First-principles data

| formula | symmetry | system | method | result | observed |
|---|---|---|---|---|---|
| Ca3LaCr2Ti2O12 | P1 | (112) surface | r²SCAN | E$_{surf}$ 1.32 J/m^2 | - |
| rhombohedral Al$_4$C$_3$ | R$\bar{3}$m | - | r²SCAN | incompressibility 171 GPa | bulk modulus 233 GPa |
| AlIn$_4$Ti$_5$ | P4/mmm | (1 1 1) facet | GGA-PBEsol | E$_{surf}$ 1.55 J/m^2 | - |
| Ga$_2$SbAs | I$\bar{4}$2d | - | r²SCAN | magnetic moment per atom 0.00 μB/atom | - |
| Ti$_5$Te$_4$ | I4/m | - | r2SCAN+rVV10 | incompressibility 35 GPa | - |
| Fe9O10 | P-1 | - | HSE06 | V/N 10.3 A^3/atom | - |
| In3VO6 | R-3 | - | HSE06 | calculated min. direct gap 1.76 eV; density 6.62 g/cm^3; E$_{compound}$ − E$_{competing}$ phases 27 meV atom⁻¹ | - |
| Al$_2$MgTe$_4$ | I$\bar{4}$ | - | r2SCAN+rVV10 | ΔH$_f$ -0.69 eV atom⁻¹ | - |